Simulation summary

compound; case; functional; remark; result
β-Si3N4(0001) with 6.0 NH2 and 6.0 NH per nm²; "etch step (*N)2SiF2 + H(g) → (*N)SiHF2 + *N• (H• breaking the Si-N back bond, from the Si side; once the site has reacted with 1 HF; the site also has a dative bond to *NH2), 1.50 nm² cell"; r2SCAN+rVV10; -; "zero-point correction to the activation barrier from the adsorbed state 0.04 eV; ZPE correction to the transition-state energy (vs. separated reactants) 0.17 eV; ZPVE correction to the adsorption energy before reaction 0.13 eV; reaction ZPE change, ΔZPE_rxn (product minus separated reactants) 0.20 eV"
Ru(0001) with 1.0 F/nm² on the terrace; etch step *RuO2 + *F → RuO2F(g) (the Ru is an adatom, and takes F from the terrace), 1.01 nm² cell; r2SCAN+rVV10; a structure isn't fully relaxed; zero-point vibrational energy correction to the activation barrier 0.00 eV
hydrogen-terminated Si(110) surface; reaction H* + H* → H2(g) (recombinative desorption) at two bonded surface atoms (Ge-H and Ge-H), 1.25 nm² cell; r2SCAN+rVV10; "other bonds change too; the surface rearranged as it relaxed"; "ZPVE correction to the activation barrier -0.11 eV; ZPE correction to the reaction energy, with separated products as the final state -0.15 eV"
otherwise H-covered Si(001)-2×1, with one Sb atom just under the site; reaction Si2H6(g) → SiH3* + SiH3* (dissociative adsorption) at the two atoms of one dimer (bare Si and bare Si), 2.36 nm² cell; r2SCAN+rVV10; -; "zero-point energy correction to the activation energy from the adsorbed state -0.05 eV; ZPE correction to the transition state energy, referenced to the separated reactants -0.02 eV; change in zero-point energy on adsorption, before reaction 0.03 eV; difference in zero-point energy between the product and the separated reactants (product minus reactants) 0.04 eV"
amorphous SiO2 with a surface Si-CH3 density of 4.1 nm⁻²; etch step (*O)3Si(CH3) + HF(g) → (*O)2SiF(CH3) + *OH (HF breaking the Si-O back bond), at the Si that starts bonded to O at 1.61, O at 1.64, O at 1.66 and C at 1.84 Å, whose 1.66 Å bond breaks, 1.45 nm² cell; r2SCAN+rVV10; "one patch of a glass that a learned potential made; one site of one small amorphous model"; "ZPE correction to the activation energy from the adsorbed state -0.06 eV; zero-point energy correction to the TS energy with respect to the isolated reactants 0.01 eV; change in zero-point energy upon adsorption, before reaction 0.07 eV"
hydrogen-passivated silicon (001) 2×1 surface at +3.0% strain parallel to the surface; "reaction Si2H6(g) + H* → SiH3* + SiH4(g) (exchange with a surface group; the molecule's Si atom gives one of its own H atoms to the leaving group, and takes the surface's) at a surface Si atom, 2.51 nm² cell"; r2SCAN+rVV10; -; "zero-point energy correction to the activation energy from the adsorbed state -0.05 eV; ZPE correction to the transition state energy, referenced to the separated reactants -0.01 eV; change in zero-point energy on adsorption, before reaction 0.04 eV; ZPE correction to the reaction energy, separated reactants → separated products -0.01 eV"
wurtzite-phase ZnO(0001) ALD starting surface with 5.6 bridging hydroxyls (OH) per nm²; reaction O-H* + SnMe(NMe2)3 → O-SnMe(NMe2)2* + HNMe2 (first ligand exchange), 1.08 nm² cell; r2SCAN+rVV10; the polar slab has an unscreened field; "zero-point energy correction to the activation energy from the adsorbed state -0.10 eV; ZPE correction to the transition state energy, referenced to the separated reactants -0.06 eV; change in zero-point energy on adsorption, before reaction 0.04 eV; ZPE correction to the reaction energy, separated reactants → separated products 0.09 eV"
unpassivated, adsorbate-free Ge(001) surface, 2×1; reaction Si2H6(g) → Si2H5* + H* (dissociative adsorption) at the two atoms of one dimer (bare Ge and bare Ge), 2.56 nm² cell; r2SCAN+rVV10; -; "zero-point energy correction to the activation energy from the adsorbed state -0.05 eV; ZPE correction to the transition state energy, referenced to the separated reactants -0.03 eV; change in zero-point energy on adsorption, before reaction 0.02 eV; difference in zero-point energy between the product and the separated reactants (product minus reactants) 0.02 eV"
hydroxylated (-111) surface of monoclinic HfO2, bearing 2.3 terminal and 2.3 bridging OH groups per square nanometre; reaction OH* + CF3COOH → O2CCF3* + H2O (surface group's replacement), 1.31 nm² cell; r2SCAN+rVV10; "the saddle covers only a later part of the step; the saddle may be that of another motion"; "zero-point contribution to the forward activation energy, from the start of the path -0.02 eV; ZPE correction to the transition state energy, referenced to the separated reactants 0.00 eV"
otherwise uncovered (11-20) surface of GaN; "reaction CH3* → CH2* + H* (decomposition of an adsorbed fragment; the group's H moves to a surface N atom that is three or more bonds from its site, and its C atom bonds to a surface Ga atom that is two bonds from its site) at two bonded surface atoms (Ga-CH3 and N-H), 1.14 nm² cell"; r2SCAN+rVV10; a structure isn't fully relaxed; ZPVE correction to the activation barrier -0.11 eV
otherwise H-passivated 4H-SiC(000-1); "reaction C2H5* → H* + C2H4(g) (β-hydride elimination; the group's β H atom goes to the C atom that bore the alkyl) at two neighbouring top atoms (C-C2H5 and C-H), 0.98 nm² cell"; r2SCAN+rVV10; -; "ZPVE correction to the activation barrier -0.21 eV; ZPE correction to the reaction energy, with separated products as the final state -0.16 eV"
Co(0001) with 7.1 Cl per nm² on its terrace; etch step *CoCl + *Cl → CoCl2(g) (the Co is an adatom, and takes Cl from the terrace), 0.84 nm² cell; r2SCAN+rVV10; -; zero-point vibrational energy correction to the activation barrier -0.01 eV
uncovered Cu(111) surface; reaction Ti(NMe2)4 → Ti(NMe2)3* + NMe2* (dissociative adsorption), 0.88 nm² cell; r2SCAN+rVV10; crowded by its periodic images; "zero-point energy correction to the activation energy from the adsorbed state -0.04 eV; ZPE correction to the transition state energy, referenced to the separated reactants -0.03 eV"
clean GaAs(001) with the β2(2×4) reconstruction; reaction AsH3(g) → AsH2* + H* (dissociative adsorption) at the two atoms of one dimer (bare As and bare As), the dimer is a top one, 2.55 nm² cell; r2SCAN+rVV10; the adsorbed state is at another site; "zero-point energy correction to the activation energy from the adsorbed state -0.09 eV; change in zero-point energy on adsorption, before reaction 0.06 eV"
hydroxylated α-Al2O3(0001), with 15.3 bridging OH per nm²; reaction O-H* + Ti(OiPr)4 → O-Ti(OiPr)3* + iPrOH (first ligand exchange), 1.37 nm² cell; r2SCAN+rVV10; -; "zero-point energy correction to the activation energy from the adsorbed state -0.12 eV; ZPE correction to the transition state energy, referenced to the separated reactants -0.13 eV; change in zero-point energy on adsorption, before reaction -0.01 eV; ZPE correction to the reaction energy, separated reactants → separated products -0.01 eV"
bare rutile TiO2(110); ligand transfer O* + SOCl2 → O-SOCl* + Cl*, which hands Cl to a top Ti atom (originally bonded to 5 O), 1.15 nm² cell; r2SCAN+rVV10; sensitive to the slab's thickness; "zero-point correction to the activation barrier from the adsorbed state -0.02 eV; ZPE correction to the transition-state energy (vs. separated reactants) 0.01 eV; ZPVE correction to the adsorption energy before reaction 0.03 eV; reaction ZPE change, ΔZPE_rxn (product minus separated reactants) 0.05 eV"
bare Pt(111); "reaction Cl* + SiMe3* → SiMe3Cl (ligand's removal by a reducing agent's fragment; following SiMe3Cl → SiMe3* + Cl*; the grafted Si is bonded to one Pt of the surface), 1.07 nm² cell"; r2SCAN+rVV10; its electronic state is in doubt; "ZPVE correction to the activation barrier -0.01 eV; ZPE correction to the reaction energy, with separated products as the final state 0.02 eV"
W(110), with half a layer of O in threefold hollows (2×1); etch step HF(g) → F (on 1 W) + H (on 1 O) (HF splitting its H-F bond, starting over W and O), 1.13 nm² cell; r2SCAN+rVV10; -; "zero-point correction to the activation barrier from the adsorbed state -0.07 eV; ZPE correction to the transition-state energy (vs. separated reactants) -0.01 eV; ZPVE correction to the adsorption energy before reaction 0.06 eV; reaction ZPE change, ΔZPE_rxn (product minus separated reactants) 0.10 eV"
otherwise H-covered InN(0001); "reaction NH2* + H* → NH* + H2(g) (elimination from an adsorbed fragment; the group's H leaves with the other site's H) at two neighbouring top atoms (In-NH2 and In-H), H on three top atoms in four, 1.30 nm² cell"; r2SCAN+rVV10; the surface rearranged as it relaxed; "ZPVE correction to the activation barrier -0.13 eV; ZPE correction to the reaction energy, with separated products as the final state -0.22 eV"